DFT results

According to r2SCAN+rVV10, trigonal SSb2Se (P3m1) has a density of 5.48 g/cm³ and an energy above competing phases of 43 meV/atom.